Computed values

GGA-PBEsol gives TaV3O8 [Cmmm] (+1.6% biaxial strain in the (100) plane, other dimensions held) a magnetic moment of 0.33 μB/atom.